Calculated properties

hybrid DFT (HSE06) run on CuAuAl2Se4 (I-4) finished: bulk modulus K = 66 GPa
DFT (r2SCAN) run on ScVB4(11-20) (P6/mmm), film thickness 7.6 Å finished: workfunction = 4.56 eV
r2SCAN+SOC run on IrO2 (Pa-3), As substituting for Ir, 1 in 16 finished: density of electronic states g(E) within roughly 0.4 eV on either side of the Fermi level = 0.526 states/eV per atom
hybrid DFT (HSE06) run on ordered Mg0.5Zn0.5S(0 0 1) (Pnma), film thickness 20.6 Å finished: electron affinity (EA) = 3.06 eV
TM run on CeNiAs (P-6m2), aluminum substituting for arsenic (Al_As), 1-in-8 replacement finished: total spin moment per cell = 5.015 μ_B, maximum local spin moment = 0.594 μ_B
DFT (r2SCAN) run on Co2AuCu3Sn6 (P312), nickel substituting for cobalt (Ni_Co) (next to 2 Cu and 6 Sn), 1-in-6 replacement finished: density of electronic states g(E) within roughly 0.4 eV on either side of the Fermi level = 0.448 states/eV per atom
HSEsol run on AuAgSb(1 1 0) (F-43m), film thickness 9.1 Å finished: workfunction = 4.87 eV
PET-OMat-S (machine-learned potential) run on LaTi2Zn9 (R-3m) finished: elastic stiffness coefficient c44 = 59.71 GPa, Poisson's ratio ν_H in the Hill approximation = 0.227
HISS run on K3BP2 (C2/c), (110) surface, 6.2 Å film finished: electron affinity (EA) = 1.35 eV
MACE-MPA-0 (machine-learned potential) run on KMnCl3 (P2_1/m) (remark: not the ground state) finished: lowest zone-centre optic mode frequency (negative when imaginary) = -25.13 1/cm
HSE12 run on RaPo(0 0 1) (Fm-3m), film thickness 14.6 Å finished: computed band gap E_g = 2.48 eV
hybrid DFT (HSE06) run on hexagonal LaBr3(0001), film thickness 6.7 Å finished: mean distance to the closest neighbouring atom = 2.969 Å, slab thickness d between the centres of the outermost atoms = 4.944 Å, separation of the closest pair of atoms = 2.913 Å